Simulation summary

At the DFT-r2SCAN level, a (11$\bar{2}$0) slab of Rb$_2$K$_4$O (rubidium potassium oxide) (space group P$\bar{6}$m2) shows a surface formation energy of 0.08 J/m².